SiGe [Imm2], neutral Ge vacancy (site 2 of 5), 30-atom cell, Si-rich by DFT-PBE (remark: doubtful: it includes the strain energy of another functional's geometry) → energy of formation 2.56 eV